DFT results

amorphous HfO2 with 6.7 OH per nm², HfCl4 adsorbed on a full inhibitor layer of hexafluoroacetylacetone (enol) (bound by Hhfac + OH* → C5HO2F6* + H2O; 2.5 per nm²), less one molecule per cell,, 1.19 nm² cell / transition-state theory on rev-vdW-DF2//r2SCAN+rVV10 (remark: not checked against measurements; one patch of a glass that a learned potential made; the reference layer relaxed to a lower form; with estimated vibrations) / Arrhenius activation energy of molecular desorption at 250 °C 1.04 eV / log10 k_des (k_des in s⁻¹) for desorption of the intact molecule at 150 °C 4.8 / log10 k_des (k_des in s⁻¹) for desorption of the intact molecule at 250 °C 7.1 / log10 k_des (k_des in s⁻¹) for desorption of the intact molecule at 350 °C 8.7
bare Mo(110), full inhibitor layer of hexanethiol (bound by HexSH → C6H13S* + ½ H2), 1.54 nm² cell, 5.9 molecules per nm² / optB88-vdW//r2SCAN+rVV10 (remark: r2SCAN+rVV10 missed its lab check on layers' densities and losses) / average energy change of the reaction per molecule -2.86 eV
β-Si3N4(0001) with 6.0 OH and 6.0 NH per nm², carrying the product of O-H* + MoCp2H2 → O-MoH(C5H5)2* + H2, reaction MoH(C5H5)2* + H2 → MoH2(C5H5)* + CpH, supercell area 1.50 nm², p_gas = 10 Pa / transition-state theory on optB88-vdW//r2SCAN+rVV10 (remark: not checked against measurements; the slab has a lower form; with estimated vibrations) / lg(k/s⁻¹) for the reaction starting from the adsorbed state, 250 °C -8.4
a-SiO2 (4.1 OH/nm²), MoO2Cl2 adsorbed on a full inhibitor layer of benzoic acid (bound by PhCOOH + OH* → C7H5O2* + H2O; 3.4 per nm²), less one molecule per cell,, supercell area 1.45 nm², p_gas = 10 Pa / transition-state theory on HSE06-D3(BJ)//r2SCAN+rVV10 (remark: not checked against measurements; one patch of a glass that a learned potential made; the slab has a lower form; with estimated vibrations) / log10 θ_mol,eq (fractional, non-reactive) at 400 °C -6.3
amorphous WO3 with 4.1 OH per nm² (a model of tungsten's native oxide) versus amorphous SiO2 with 4.1 OH per nm², initial uptake of dicarbonyl(methylcyclopentadienyl)(nitrosyl)molybdenum with no inhibitor, precursor at 10 Pa / transition-state theory on optB88-vdW//r2SCAN+rVV10 (no better than guessing on published processes) (remark: r2SCAN+rVV10 missed its lab check on sticking probabilities; first steps on ideal surfaces, not a film's selectivity; one patch of a glass that a learned potential made; the limits are for a further step that takes 1 s or no time; the slab has a lower form; this approach missed its lab check on selectivity; uptake on oxidised W may be too low) / lower-bound log₁₀ uptake-rate ratio, oxidised W/SiO2, at 150 °C -3.5 / log10 of the oxidized-W/SiO2 uptake rate ratio, upper limit, at 150 °C 7.6
clean platinum (111) surface, reaction C5H4N* + H2O → pyridine + OH* at a full inhibitor layer of pyridine (bound by pyridine → C5H4N* + ½ H2; 4.2 per nm²), 1.67 nm² periodic slab model / RPBE//r2SCAN+rVV10 (remark: r2SCAN+rVV10 missed its lab check on layers' densities and losses) / surface reaction barrier starting from the adsorbed state 2.25 eV / TS energy relative to separated reactants 2.29 eV / reaction energy from the separated reactants to the adsorbed products 1.60 eV / ΔE_rxn (separated reactants → separated products) 0.40 eV / energy required to desorb the gaseous product -1.20 eV
bare Ru(0001), reaction RuO4 → RuO3* + O* at a full inhibitor layer of 1-octanethiol (bound by OctSH → C8H17S* + ½ H2; 5.7 per nm²), less one molecule per cell,, 1.57 nm² cell / rev-vdW-DF2//r2SCAN+rVV10 (remark: not checked against measurements; from a constrained structure, not a true saddle; the reference layer relaxed to a lower form) / TS energy relative to separated reactants -3.84 eV / transition-state energy difference between the inhibited and uninhibited surfaces (inhibited − uninhibited, each at its best site) 0.70 eV
a-Al2O3 (7.2 OH/nm²), reaction O-[C10H23Si]* + MoO2Cl2 → O-MoOCl2(O[C10H23Si])* at a full inhibitor layer of (dimethylamino)dimethyl(octyl)silane (bound by SiMe2(nOct)(NMe2) + H* → SiC10H23* + C2H7N; 2.7 per nm²), supercell area 1.11 nm², p_gas = 10 Pa / transition-state theory on HSE06-D3(BJ)//r2SCAN+rVV10 (remark: not checked against measurements; an unconfirmed saddle; one patch of a glass that a learned potential made; the slab has a lower form; with estimated vibrations) / lg(k/s⁻¹) for the reaction starting from the adsorbed state, 400 °C 0.9
bare Ru(0001) versus amorphous Si2N2O with 1.7 NH2, 3.4 OH and 3.4 NH per nm², initial uptake of bis(cyclopentadienyl)ruthenium with no inhibitor, precursor partial pressure 10 Pa / transition-state theory on r2SCAN+rVV10 (no better than guessing on published processes) (remark: this method missed its lab check on sticking probabilities; first steps on ideal surfaces, not a film's selectivity; one patch of a glass that a learned potential made; the slab has a lower form; this approach missed its lab check on selectivity; uptake on Ru(0001) may be too high) / log10 of the uptake rate ratio of Ru(0001) to Si2N2O at 250 °C 21.0 / log10 of the uptake rate ratio of Ru(0001) to Si2N2O at 350 °C 17.4
Si(100) (2×1) reconstructed surface with every dimer atom capped by one Cl, reaction RuO4 → RuO3* + O* (opening one of the surface's Si-Si bonds, with one of its O inserted into a bond of the surface), 1.18 nm² periodic slab model / r2SCAN+rVV10 (remark: a structure isn't fully relaxed) / lower bound for the imaginary normal-mode frequency of the first-order saddle point 119 cm⁻¹ / zero-point energy correction to the transition-state energy relative to the separated reactants 0.02 eV
Cu(100)-c(2×2)-Cl (fourfold hollow sites), Mo(CO)6 adsorbed, 1.01 nm² periodic slab model / r2SCAN+rVV10 (remark: not checked against measurements) / molecular E_ads, negative for exothermic adsorption -0.41 eV
amorphous MoO3 with an OH density of 4.1 nm⁻², as a model of native Mo oxide, MoO2Cl2 adsorbed on a full inhibitor layer of pyridine (bound by pyridine → C5H4N* + H*; 2.0 per nm²), less one molecule per cell,, 1.46 nm² periodic slab model / optB88-vdW//r2SCAN+rVV10 (remark: not checked against measurements; a better pose may have been missed; its electronic state is in doubt; one patch of a glass that a learned potential made) / molecular E_ads, negative for exothermic adsorption -1.18 eV
TiN(100) (clean surface), reaction [C4H7O2]* + MoO2Cl2 → Cl* + [C4H7O2]MoO2Cl* at a full inhibitor layer of butanoic acid (bound by nPrCOOH → C4H7O2* + ½ H2; 5.6 per nm²), less one molecule per cell,, 1.78 nm² periodic slab model / optB88-vdW//r2SCAN+rVV10 (remark: not checked against measurements; in the adsorbed product the ligand only bridges to the surface) / reaction energy from the separated reactants to the adsorbed products -1.81 eV
bare TaN(100) (cubic, distorted), pyridine adsorbed, supercell area 1.54 nm², p_gas = 10 Pa / transition-state theory on rev-vdW-DF2//r2SCAN+rVV10 (remark: not checked against measurements; a structure isn't fully relaxed; its electronic state is in doubt; the ideal slab's distortion is peculiar to this cell) / log10 θ_mol,eq (fractional, non-reactive) at 250 °C 0.0
NiAl(110) (clean surface), reaction Ru(tmm)(CO)3 → Ru(tmm)(CO)2* + CO* (Ru(tmm)(CO)3 = tricarbonyl(trimethylenemethane)ruthenium), 0.92 nm² periodic slab model / r2SCAN+rVV10 / d_TS(Ru–C) of the bond cleaved in the reaction 2.51 Å / lower bound for the imaginary normal-mode frequency of the first-order saddle point 105 cm⁻¹
clean tungsten (110) surface, H2O adsorbed on a full inhibitor layer of benzenethiol (bound by PhSH → C6H5S* + ½ H2; 2.0 per nm²), 1.48 nm² periodic slab model / RPBE//r2SCAN+rVV10 (remark: r2SCAN+rVV10 missed its lab check on layers' densities and losses) / molecular E_ads, negative for exothermic adsorption 0.09 eV
clean NiSi(010) (Pnma setting, b the shortest axis), reaction MoO2Cl2 → MoOCl2* + O* at a full inhibitor layer of butanethiol (bound by BuSH → C4H9S* + H*; 4.4 per nm²), less one molecule per cell,, 1.13 nm² periodic slab model / optB88-vdW//r2SCAN+rVV10 (remark: not checked against measurements; the reference layer relaxed to a lower form; the slab has a lower form) / reaction energy from the separated reactants to the adsorbed products -2.07 eV
amorphous TiO2 with 4.1 OH per nm², carrying the product of O-H* + RuCp2 → O-Ru(C5H5)* + CpH, reaction Ru(C5H5)* + H2 → RuH(C5H5)* + H* (with that H on an atom that held the fragment), 1.46 nm² cell / optB88-vdW//r2SCAN+rVV10 (remark: not checked against measurements; a lower path may exist; includes a rearrangement of the surface; one patch of a glass that a learned potential made) / surface reaction barrier starting from the adsorbed state 1.07 eV
clean cobalt (0001) surface, reaction C4H9S* + H2 → BuSH + H* at a full inhibitor layer of butanethiol (bound by BuSH → C4H9S* + ½ H2; 6.1 per nm²), 1.47 nm² periodic slab model / RPBE//r2SCAN+rVV10 (remark: r2SCAN+rVV10 missed its lab check on layers' densities and losses) / reaction energy from the separated reactants to the adsorbed products 0.82 eV / ΔE_rxn (separated reactants → separated products) -0.44 eV / energy required to desorb the gaseous product -1.25 eV
disordered RuO2/Ru(0001) with 3.8 OH nm⁻², a stand-in for ruthenium's native oxide, reaction O-H* + Zr(NMe2)4 → O-Zr(NMe2)3* + HNMe2 (Zr(NMe2)4 = tetrakis(dimethylamido)zirconium), supercell area 1.57 nm², p_gas = 10 Pa / transition-state theory on r2SCAN+rVV10 (remark: this method missed its lab check on sticking probabilities; one patch of a glass that a learned potential made) / log10 of the rate constant of the reverse reaction in s⁻¹ at 250 °C 10.6 / log10 of the fraction of impinging molecules that react at 250 °C 0.0
a-InGaZnO4 (6.9 OH/nm²), reaction O-H* + MoF6 → O-MoF5* + HF (with that O pulled off the surface in the product's settled form), supercell area 1.16 nm², p_gas = 10 Pa / transition-state theory on optB88-vdW//r2SCAN+rVV10 (remark: r2SCAN+rVV10 missed its lab check on sticking probabilities; a lower, reacted state exists; one patch of a glass that a learned potential made; other bonds change too; the slab has a lower form; with estimated vibrations) / log10 of the rate constant of the reverse reaction in s⁻¹ at 250 °C 7.4 / log10 of the fraction of impinging molecules that react at 250 °C 0.0
bare WC(0001), ending in W versus amorphous SiO2 with 4.1 OH per nm², initial uptake of tricarbonyl(trimethylenemethane)ruthenium with no inhibitor, precursor at 10 Pa / transition-state theory on optB88-vdW//r2SCAN+rVV10 (no better than guessing on published processes) (remark: r2SCAN+rVV10 missed its lab check on sticking probabilities; first steps on ideal surfaces, not a film's selectivity; one patch of a glass that a learned potential made; the limits are for a further step that takes 1 s or no time; the reference surface relaxed to a lower form; the slab has a lower form; this approach missed its lab check on selectivity; uptake on WC(0001) may be too high) / log₁₀ of uptake rate on WC(0001) over SiO2 (lower limit, 250 °C) 4.7 / log₁₀ of uptake rate on WC(0001) over SiO2 (lower limit, 350 °C) 4.8 / upper limit of the common logarithm of the ratio of the uptake rate on the (0001) surface of WC to that on SiO2 at 250 °C 6.9 / upper limit of the common logarithm of the ratio of the uptake rate on the (0001) surface of WC to that on SiO2 at 350 °C 8.7
wurtzite-type CoO(0001) surface with a bridging OH coverage of 5.7 nm⁻² (model of the native oxide of Co), tricarbonyl(trimethylenemethane)ruthenium adsorbed on a full inhibitor layer of butanethiol (bound by BuSH + OH* → C4H9S* + H2O; 5.7 per nm²), supercell area 1.40 nm², p_gas = 10 Pa / transition-state theory on r2SCAN+rVV10 (remark: not checked against measurements; with estimated vibrations) / log10 θ_mol,eq (fractional, non-reactive) at 250 °C -10.8